1. aqueous cleavage of the Si-Si bond of SiH(OSiH3)2-SiH3 (a cluster model of silicon's native oxide) by HF2⁻ with NH4⁺, explicit solvation by 3 extra waters, 1 molar etchant in preassociated form, associative channel, distinct from the lowest channel identified: PBE0-D3(BJ)/SMD//B3LYP-D4 (remark: this method missed its lab check) Gibbs energy barrier at 25 °C (largest rise from the reactants or any minimum reached first) 79.9 kJ/mol
2. diffusion of the Ru vacancy along the coincidence interface of RuAl(110) with O-terminated α-quartz SiO2(0001), matched at 10:6 surface cells, rotated by 0°, SiO2 strained by 1.1% and -1%: RPBE (remark: the same calculation in r2SCAN missed its lab check; an idealized interface; not relaxed in its magnetic state; may depend on the cell's width; the interface was relaxed in a higher electronic state) migration barrier (along [1-10]) 2.52 eV, migration barrier in the easiest direction minus the bulk's 0.56 eV, migration barrier in the easiest direction minus the bulk's, plus the segregation energy -2.10 eV
3. gas-phase ion-pair formation e⁻ + MoO2(NH2)(iPr-amd) → MoO2(iPr-amd)⁺ + NH2⁻ + e⁻, iPr-amd: N,N'-diisopropylacetamidinato: PBE0-D3(BJ)//ωB97X-D3(BJ) (remark: not checked against measurements) thermochemical threshold energy at 0 K 9.20 eV
4. SiH₂Cl₂* → SiH₂Cl* + Cl* on Co-precovered, Si-terminated CoSi₂(111) (5.4 Co/nm²), 1.12 nm² surface supercell: r²SCAN+rVV10//rev-vdW-DF2 (remark: the same calculation in rev-vdW-DF2 missed its lab check on clean surfaces' barriers; the barrier may be far too high, as the path may not begin at the reactant's lowest pose; may include the slab's own magnetism; the program warned about an electronic state) energy of the transition state relative to the gas-phase reactant -0.59 eV
5. amorphous ternary oxide containing gallium and zinc in a mole ratio of 1 to 2, Zn atom (bonded to 4 O at 1.92 to 2.10 Å) (the higher in coupling of 2 such), quenched sample no. 6, free of defects: HSE06 on r²SCAN geometries (remark: such values missed their lab check; a learned potential made the glass) quadrupole coupling C_Q of ⁶⁷Zn 19.1 MHz
6. 4H-SiC (P63mc), W on C's site, 4H polytype, hexagonal (h) C site, charge +2, W relaxed off the site, like an interstitial beside a vacancy, no free-carrier scattering, 1e20 defects/cm³, averaged over directions: r²SCAN + T-matrix and Boltzmann transport (remark: this method missed its lab check on dopants that give free carriers; the defect's scattering is probably a little low) lattice thermal conductivity at 300 K (free paths limited by boundaries to 20 nm) 19.6 W/(m K), lattice thermal conductivity at 300 K (free paths limited by boundaries to 100 nm) 32.7 W/(m K), lattice thermal conductivity at 300 K (free paths limited by boundaries to 1000 nm) 43.4 W/(m K)
7. gaseous HN3, name: hydrazoic acid: binary-encounter-Bethe (BEB) theory on G0W0 levels//ωB97X-D3(BJ) (remark: not checked against measurements) total electron-impact ionization cross section at 12 eV 0.104 Å², total electron-impact ionization cross section at 15 eV 0.531 Å², total electron-impact ionization cross section at 20 eV 1.40 Å², total electron-impact ionization cross section at 30 eV 3.03 Å², total electron-impact ionization cross section at 50 eV 4.62 Å², total electron-impact ionization cross section at 70 eV 5.13 Å²
8. wurtzite gallium(III) nitride, substitutional Os impurity at the Ga site, charge +3, spin 1, about C3v symmetry, nucleus: Ga with 4 N at 1.92 to 2.08 Å, 3.29 Å from the atom with the most spin, mean of 3 alike: HSE06 hybrid DFT (remark: the isotropic part lacks core polarization) isotropic ⁶⁹Ga hyperfine coupling a 4.15 MHz, axial ⁶⁹Ga hyperfine coupling b (A∥ = a + 2b) 3.74 MHz